Calculated properties

platinum thermal ALD on Pt(111), precursor Pt(CH2CHCH2)2, second reactant O3, third reactant H2, doses: 10 Pa for 2 s then 100 Pa for 10 s then 100 Pa for 10 s, with 5 s purges
functional: a mean-field microkinetic model on optB88-vdW//rev-vdW-DF2 (worse than guessing on published processes)
remark: this model missed its lab check; the precursor already loosens a ligand as it lands; the model has no sink for the precursor's carbon, so any that stays limits growth; unlimited, CVD-like growth from an endless supply of gas, with solid C favoured
net Pt growth per cycle (100 °C): 89 atoms/nm²
net Pt growth per cycle (200 °C): 19000 atoms/nm²
net Pt growth per cycle (300 °C): 13 atoms/nm²
net Pt growth per cycle (400 °C): 78 atoms/nm²